Calculated properties

DFT (PBEsol) run on Ge-doped tetragonal Hf0.5Zr0.5O2 (P42/nmc) with 6.25% of the cation sites substituted, clamped to the polar phase's (111) plane at -3% biaxial strain, in its own lowest orientation, one quasi-random Hf15Zr15Ge2O64 cell (remark: the same calculation in r2SCAN+rVV10 missed its lab check; the tetragonal cell is distorted, and is tetragonal only on average) finished: energy relative to the antipolar Pbca film = -35.5 meV per formula unit
r2SCAN+rVV10 run on tetragonal (P42/nmc) phase of ZrO2 doped with Al on 6.25% of cation sites, with 1.56% of the O sites vacant for charge compensation, clamped to the polar phase's (111) plane at -3% biaxial strain, in its own lowest orientation, one quasi-random Zr30Al2O63 cell (remark: this method missed its lab check) finished: energy relative to the antipolar Pbca film = -45.7 meV per formula unit